First-principles data

At the r²SCAN+rVV10 level, monoclinic gallium(I) selenide (Ga2Se) (space group No. 7) shows a calculated energy gap of 0.00 eV.

At the DFT-r2SCAN level, triclinic BiTeS4 (space group No. 2) shows a calculated lowest direct bandgap of 0.27 eV.

According to diffusion Monte Carlo on cohesion (with LDA's fixed nodes), Be2PN3 (space group Cmc21) has a diffusion Monte Carlo cohesive energy of 5.30 eV/atom.

According to r²SCAN+rVV10, rhombohedral Ni2GeTe5 (space group No. 160) has a magnetic moment per atom of 0.00 μ_B/atom.

At the DFT-r2SCAN level, rhombohedral BiSc2S (space group No. 166) shows a magnetic moment per atom of 0.00 μ_B/atom.

At the r²SCAN+rVV10 level, monoclinic Li5AsO (space group No. 15) shows a theoretical density of 2.41 g/cm³, a formation energy ΔE_cp relative to the most competing phases of 34 meV atom⁻¹ and a cohesive energy per atom of 3.29 eV/atom.

According to DFT-r2SCAN, hexagonal MoCuN2 (space group No. 194) has a maximum on-site magnetic moment of 0.34 μ_B, a net magnetization of 0.21 T, an absolute value of the spin polarization at E_F of 29 % and an energy by which FM order is favored over the best competing order of 8 meV per magnetic atom.

According to r²SCAN+rVV10, orthorhombic MoPNSe3 (space group No. 26) has a ΔH_f of -0.03 eV/atom.